Within harmonic transition-state theory on RPBE//rev-vdW-DF2, the dissociation of adsorbed CH₂C(C)C(C)CH₂O into adsorbed CH₂C(C)C(C)CH₂ and O on Ru(0001) is found to have a log10 of the forward rate constant in s⁻¹ (200 °C) of 8.6, a log10 of the forward rate constant in s⁻¹ (300 °C) of 9.4, a log10 of the forward rate constant in s⁻¹ (400 °C) of 10.0 and a log10 of the backward rate constant in s⁻¹ (300 °C, per site at unit coverages) of -1.3.
Within harmonic transition-state theory on optB88-vdW//rev-vdW-DF2, the surface reaction C5H5* + O* → cyclo[CCHCHCHCH]* + OH* over Mo(321) (remark: the same calculation in rev-vdW-DF2 missed its lab check on barriers) is found to have a log10 of the forward rate constant in s⁻¹ (200 °C, per site at unit coverages) of 0.9, a log10 of the forward rate constant in s⁻¹ (300 °C, per site at unit coverages) of 3.0, a log10 of the forward rate constant in s⁻¹ (400 °C, per site at unit coverages) of 4.5 and a log10 of the backward rate constant in s⁻¹ (300 °C, per site at unit coverages) of 7.3.